crystal; system; theory; remark; surface binding energy of the solute relative to a substitutional site in bulk Au, negative for binding, at the most stable site on either fracture surface [eV]
fcc Au symmetric tilt Σ5 (310)/[001] GB with Sn solute; areal solute density 1/0.54 nm⁻²; r2SCAN; not checked against measurements; -1.11